Computed values

We ran DFT (r2SCAN) on AuRuY₂C [#123] and found that its mean atoms-in-molecules (AIM) basin volume for Y is 14.9 Å3, its mean atoms-in-molecules (AIM) basin volume for Ru is 22.1 Å3, its mean atoms-in-molecules (AIM) basin volume for Au is 31.0 Å3 and its mean atoms-in-molecules (AIM) basin volume for C is 12.7 Å3.

We ran r²SCAN+rVV10 on K3Gd3P4S16 [C2/c] and found that its theoretical E_gap is 2.6 eV.

We ran DFT (r2SCAN) on Sc2Pt2Al [C2/c] and found that its theoretical Eg^SOC is 0.00 eV.

We ran DFT (r2SCAN) on Bi₂Ag₄Sr [#166] and found that its minimum Ag–Bi interatomic distance is 2.91 angstrom and its minimum Sr–Bi interatomic distance is 3.41 angstrom.

When SrAg6F8 [R-3] is calculated with DFT (r2SCAN), the r2SCAN gap without SOC is 1.19 eV.

When WUCd₂O₈ [#65] is calculated with r²SCAN shifted to the HSE06 gap, the energy at which direct absorption first reaches 1 per micrometre is 3.74 eV, the theoretical excess of the optical onset over the energy gap is 0.41 eV, the energy at which direct absorption first reaches 10 per micrometre is 4.19 eV, the optical absorption coefficient for vertical transitions at a wavelength of 589 nm is 0.00 per μm and the ideal solar cell efficiency for a 0.5 μm thick absorber with direct absorption only is 0.6 %.

When perovskite TiCdO₃ [#62] is calculated with r²SCAN shifted to the HSE06 gap, the long-wavelength refractive index is 2.36, the ε∞ is 5.58, the optical constant n at 589 nm is 2.47, the static electronic birefringence is 0.016, the optical birefringence at 589 nm is 0.022 and the νd is 17.

When AuPdSr₂ [#11] is calculated with DFT (r2SCAN), the Drude plasma energy ħΩ_p is 3.81 eV, the RMS Fermi velocity is 6.23 ×10⁵ m/s, the resistivity–mean free path product (ρλ) is 23.0 ×10⁻¹⁶ Ω m², the lowest free-carrier plasma energy is 2.96 eV, the maximum plasma frequency is 4.55 eV and the resistivity–mean free path product along the best axis is 17.1 ×10⁻¹⁶ Ω m².

We ran r²SCAN+rVV10 on BiK₃P₂S₈ [#19] and found that its electron band mass is 1.60 m_0.

When BaCa₃C₄O₁₂ [#155] is calculated with GW (G₀W₀@r²SCAN), the theoretical E_gap is 8.2 eV.

We ran DFT (r2SCAN) on Au₂SrBa [#38] and found that its magnitude of the Sr quadrupole coupling constant is 14.7 MHz and its highest nuclear quadrupole resonance frequency of strontium is 2.44 MHz.

When K2ScHCl6 [C2/m] is calculated with r²SCAN+rVV10, the energy separation between the two highest valence bands is 0.05 eV.